Computed values

- dinickel silicide in Pnma, random substitution of nickel by silicon, 12.0 per 100 lattice sites, or 18% of the Ni sites: DFT-PBEsol (remark: many defects may have changed form on relaxing; a cell changed shape, which a film might not allow) typical d_NN(Si–Si) 2.51 Å, typical nearest-neighbor distance from Si to Ni 2.30 Å, typical d_NN(Ni–Ni) 2.50 Å